{"compound": "Ge2Sn3SiN8", "space_group": "C2, #5", "method": "DFT (LDA)", "remark": "doubtful", "hole effective mass mh* harmonically averaged over directions [m_0]": 1.427}
{"compound": "SnSiO4", "space_group": "Cmmm, #65", "method": "TASK", "me* [m_0]": 0.33}
{"compound": "(11-20) ZrMg surface", "space_group": "R-3m, #166", "system": "10.6 Å film", "method": "WC", "remark": "doubtful: it includes the strain energy of another functional's geometry", "surface energy per unit area [J/m^2]": 1.4}
{"compound": "(11-20) SnHgNP surface", "space_group": "P3m1, #156", "system": "7.9 Å film", "method": "HSEsol", "E_vac − E_CBM [eV]": 4.5}
{"compound": "1T-titanium(IV) selenide", "system": "P_Se center, 25% P", "method": "PBE+D2", "electronic density of states near the Fermi level (within about 0.4 eV) [states/eV per atom]": 0.467}
{"compound": "Cu4SrAs2", "space_group": "R-3m, #166", "system": "Si_As center, 12.5% Si", "method": "rev-vdW-DF2", "electronic density of states near the Fermi level (within about 0.4 eV) [states/eV per atom]": 0.254}
{"compound": "NaKSe", "space_group": "Pnma, #62", "method": "DFT (PBE)", "calculated largest spacing between adjacent energy levels near the Fermi level [eV]": 2.032, "calculated energy of the lowest unoccupied state relative to the highest occupied state [eV]": 2.032}
{"compound": "(010) SnHfO4 surface", "space_group": "Cmmm, #65", "system": "3.4 Å film", "method": "DFT (PBEsol)", "mean nearest-neighbor separation [Å]": 2.039, "film thickness t from the outermost nuclear positions [Å]": 2.581, "shortest interatomic distance [Å]": 2.023}
{"compound": "Cd2SSe", "space_group": "R-3m, #166", "system": "As_Se center, 1 in 7", "method": "DFT (PBE)", "cell length a [Å]": 3.960, "cell parameter along the c axis [Å]": 19.64, "doped-site bond distance d_avg, averaged over the 6 nearest neighbours [Å]": 2.819, "relative change in volume per atom [%]": -0.051}
{"compound": "L12 Au3Ag", "method": "DFT (PBE)", "atomic volume [Å³ per atom]": 18}
{"compound": "GeSSe", "space_group": "P2/m, #10", "system": "freestanding sheet, 1 layer", "method": "PET-OMAD-S (machine-learned potential)", "remark": "doubtful: it includes the strain energy of another functional's geometry", "enthalpy of formation [eV per atom]": -0.2}
{"compound": "(11-20) NaCs2Br3 surface", "space_group": "P-3m1, #164", "system": "7.1 Å film", "method": "DFT (PBEsol)", "surface energy per unit area [J/m^2]": 0.2}
{"compound": "dicopper sulfate", "space_group": "Fddd, #70", "system": "S_Cu^{0} center, 28-atom cell, from the pure elements", "method": "MACE-MPA-0+D3(BJ) (machine-learned potential)", "formation energy E_f [eV]": 0.7}
{"compound": "(110) RhIr surface", "space_group": "Pmmm, #47", "system": "4.4 Å film", "method": "DFT (PBE)", "work function φ [eV]": 5.3}
{"compound": "(0001) hexagonal germanium(IV) oxide surface", "system": "7.6 Å film", "method": "DFT (PBEsol)", "ionization potential [eV]": 8.2}
{"compound": "(10-10) dhcp copper surface", "system": "6.7 Å film", "method": "rSCAN", "remark": "doubtful: the k-mesh, or the interpolation on it, may be too coarse", "electronic density of states near the Fermi level (within about 0.2 eV) [states/eV per atom]": 0.364}
{"compound": "TiThB4", "space_group": "Cmmm, #65", "system": "Hf_Th center, 1 in 4", "method": "DFT (r2SCAN)", "electronic density of states near the Fermi level (within about 0.4 eV) [states/eV per atom]": 0.270}
{"compound": "(100) RuWO4 surface", "space_group": "Cmmm, #65", "system": "6.8 Å film", "method": "PW91", "work function φ [eV]": 5.7}
{"compound": "(10-10) AlRhTh surface", "space_group": "P-62m, #189", "system": "6.1 Å film", "method": "r2SCAN+SOC", "remark": "doubtful: it includes the strain energy of another functional's geometry", "surface energy per unit area [J/m^2]": 1.6}
{"compound": "(010) ZnCaF4 surface", "space_group": "Cmmm, #65", "system": "10.6 Å film", "method": "PBE0@PBE", "ionization potential [eV]": 10.0}
{"compound": "MgSiTe3", "space_group": "R3m, #160", "method": "PET-OMat-S (machine-learned potential)", "remark": "doubtful: it includes the strain energy of another functional's geometry", "enthalpy of formation [eV per atom]": -0.2}
{"compound": "Pt3PdSiGe3", "space_group": "I4mm, #107", "method": "DFT (LDA)", "electronic density of states near the Fermi level (within about 0.4 eV) [states/eV per atom]": 0.215}
{"compound": "BNT", "space_group": "C2/m, #12", "system": "F_O center (3-fold site), 1 in 18", "method": "DFT (PBE)", "energy of substitution [eV]": 0.4}
{"compound": "(11-20) WTaN2 surface", "space_group": "P3m1, #156", "system": "4.5 Å film", "method": "MACE-MPA-0 (machine-learned potential)", "surface energy per unit area [J/m^2]": 1.3}
{"compound": "PdFeMnSi", "system": "slab model of the (110) surface, about 8 Å thick, with Cu for the outermost Fe", "method": "DFT (r2SCAN)", "electronic density of states near the Fermi level (within about 0.2 eV) [states/eV per atom]": 0.404, "spin polarization around the Fermi energy [%]": 3.86, "maximum atom-resolved spin moment [μ_B]": 4.055}
{"compound": "MoAl7", "space_group": "Pm-3, #200", "system": "H_i^{0} center, 32-atom cell, from the pure elements", "method": "DFT (PBE)", "remark": "doubtful: it includes the strain energy of another functional's geometry", "formation energy E_f [eV]": 0.0}
{"compound": "Ga2AlAsSb2", "space_group": "P3m1", "system": "(11-20) surface, 4.2 Å film", "method": "SevenNet-l3i5 (machine-learned potential)", "surface energy per unit area [J/m^2]": 0.4}
{"compound": "Al2In2AsSb3", "space_group": "Pm, #6", "system": "Ge_As center (site 1 of 2), 1 in 4", "method": "DFT (r2SCAN)", "cell length a [Å]": 8.829, "unit-cell parameter b [Å]": 4.406, "cell parameter along the c axis [Å]": 12.52, "doped-site bond distance d_avg, averaged over the 4 nearest neighbours [Å]": 2.552, "relative change in volume per atom [%]": 0.106}
{"compound": "Ge4Si", "space_group": "Imm2, #44", "method": "DFT (PBE)", "enthalpy of formation [eV per atom]": 0.0}
{"compound": "Pt4MoV", "space_group": "C2/m, #12", "method": "DFT (PBE)", "shortest interatomic distance [Å]": 2.712}
{"compound": "Pt2HfSeTe5", "space_group": "P3m1, #156", "system": "Bi_Te center (site 4 of 5), 1 in 20", "method": "optB88-vdW", "remark": "doubtful: it includes the strain energy of another functional's geometry", "energy of substitution [eV]": 0.1}
{"compound": "In4CuAg", "space_group": "I422, #97", "method": "DFT (PBEsol)", "atomic volume [Å³ per atom]": 20}